Calculated properties

Within transition-state theory on HSE06-D3(BJ)//r²SCAN+rVV10 with a ωB97M-V cluster correction, the reaction SiH3Cl(g) → SiH3* + Cl* (dissociative adsorption) at the two atoms of one dimer (bare Si and bare Si) on 2×1-reconstructed Si(001), otherwise H-terminated (in-plane supercell area 2.36 nm²) (remark: r2SCAN+rVV10 missed its lab check on barriers) is found to have a log10 k (s⁻¹) for barrier crossing from the adsorbed state, 800 °C of 11.0 and a log10 k (s⁻¹) for barrier crossing from the adsorbed state, 1000 °C of 11.3. Within transition-state theory on r²SCAN+rVV10, the reaction Cl* + H* → HCl(g) (recombinative desorption) at an adatom and the nearest rest atom (Ge-Cl and Ge-H) on otherwise clean Si(111)-2×2 with adatoms (in-plane supercell area 1.54 nm²) (remark: this method missed its lab check on barriers) is found to have a common logarithm of the reaction rate constant over the barrier (s⁻¹) at T = 400 °C of 0.9, a common logarithm of the reaction rate constant over the barrier (s⁻¹) at T = 600 °C of 3.8, a common logarithm of the reaction rate constant over the barrier (s⁻¹) at T = 800 °C of 5.6 and a common logarithm of the reaction rate constant over the barrier (s⁻¹) at T = 1000 °C of 6.8. The reaction H* + H* → H2(g) (recombinative desorption) at the two atoms of one dimer (Ge-H and Ge-H) on H-covered Ge(001)-2×1, strained by +1.5% in its plane (in-plane supercell area 2.64 nm²) was studied in transition-state theory on HSE06-D3(BJ)//r²SCAN+rVV10 with a ωB97M-V cluster correction (remark: r2SCAN+rVV10 missed its lab check on barriers), where its common logarithm of the reaction rate constant over the barrier (s⁻¹) at T = 300 °C equals -7.4, its common logarithm of the reaction rate constant over the barrier (s⁻¹) at T = 400 °C equals -4.2 and its common logarithm of the reaction rate constant over the barrier (s⁻¹) at T = 500 °C equals -1.9. Within transition-state theory on ωB97M-V//r²SCAN+rVV10, the etch step *Ti + *OH + HF(g) + NH3(g) → *Ti-F + H2O(g) + NH3(g) (HF turning OH into H2O, with NH3 as the proton's relay) on hydroxylated anatase TiO2(001), with 4.7 terminal OH per nm² (1.28 nm² cell) (remark: not checked against measurements; a barrierless path may exist; a higher saddle may lie on the way; the products lie above the transition state; the saddle covers only a later part of the step) is found to have a log10 of the rate constant of crossing the barrier in s⁻¹ from the start of the path, 25 °C of 11.5. Within transition-state theory on rev-vdW-DF2//r²SCAN+rVV10, the etch step (*N)3Si(NH2) + HF(g) + NH3(g) → (*N)3SiF + NH3(g) + NH3(g) (HF replacing NH2, with NH3 as the proton's relay) on amorphous Si3N4 with NH2 and NH surface densities of 4.3 and 4.3 nm⁻² (reaction site: Si, initial bonds to N: 1.72, 1.75, 1.77 and 1.77 Å, bond broken: 1.72 Å, cell area: 1.16 nm²) (remark: r2SCAN+rVV10 missed its lab check on barriers; a lower adsorbed state, with the proton already passed, may exist; a proton is already shared or passed in the adsorbed state; its edge-sharing tetrahedra may be unusually reactive; one patch of a glass that a learned potential made; one site of one small amorphous model; the surface is metastable, as it has a lower form) is found to have a log₁₀ of the surface reaction rate constant k (s⁻¹) from the adsorbed state at 25 °C of -7.7, a log₁₀ of the surface reaction rate constant k (s⁻¹) from the adsorbed state at 250 °C of 0.9 and a log₁₀ of the surface reaction rate constant k (s⁻¹) from the adsorbed state at 600 °C of 5.5. The etch step *CuCl + *Cl → CuCl2(g) (the Cu is an adatom, and takes Cl from the terrace) on Cu(111) + 4.6 Cl nm⁻² (terrace) (0.88 nm² slab cell) was studied in transition-state theory on rev-vdW-DF2//r²SCAN+rVV10 (remark: not checked against measurements; the products lie above the transition state), where its log10(k [s⁻¹]) of the activated step at 25 °C equals 10.8, its log10(k [s⁻¹]) of the activated step at 250 °C equals 11.6 and its log10(k [s⁻¹]) of the activated step at 600 °C equals 12.1. The etch step *NH2 + *NH → *N + NH3(g) (NH3 forming from NH2 and a neighbouring NH; once the site has reacted with 3 HF) on bare GaN(10-10) (0.99 nm² cell) was studied in transition-state theory on RPBE//r²SCAN+rVV10 (remark: not checked against measurements; the initial surface may have a lower form; the products lie above the transition state), where its decadic logarithm of the rate coefficient in s⁻¹ for passage over the barrier at 25 °C equals -32.1, its decadic logarithm of the rate coefficient in s⁻¹ for passage over the barrier at 250 °C equals -12.3 and its decadic logarithm of the rate coefficient in s⁻¹ for passage over the barrier at 600 °C equals -1.7. The reaction Cl* + SiMe3* → SiMe3Cl (ligand's removal by a reducing agent's fragment; following SiMe3Cl → SiMe3* + Cl*; the grafted Si is bonded to three Mo of the surface) on bare Mo(110) (1.12 nm² cell) was studied in transition-state theory on RPBE//r²SCAN+rVV10 (remark: not checked against measurements; the products lie above the transition state), where its common logarithm of the reaction rate constant over the barrier (s⁻¹) at T = 100 °C equals -10.2, its common logarithm of the reaction rate constant over the barrier (s⁻¹) at T = 200 °C equals -5.0, its common logarithm of the reaction rate constant over the barrier (s⁻¹) at T = 300 °C equals -1.6 and its common logarithm of the reaction rate constant over the barrier (s⁻¹) at T = 400 °C equals 0.7.